First-principles data

- Ag4SbS5 [I4/m]: r²SCAN dip position in the reflection spectrum 540 nm, minimum reflectance of the dip 23 %
- SnGa3Ir2Ca2 [Cm]: r²SCAN average volume per atom 20.0 Å3/atom